Simulation summary

Calculations on the gas-phase abstraction Pt(MeCp)(CH3)3 + OH → Pt(cyclo[C(CH2)CHCHCHCH])(CH3)3 + H2O with ωB97X-D3(BJ) yield a Hirshfeld charge on the Pt in the first product of 0.49 e, a O-H distance (new bond in the second product) of 0.96 Å, a O-H Mayer bond order (new bond in the second product) of 1.00 and a Hirshfeld charge on the O in the second product of -0.33 e.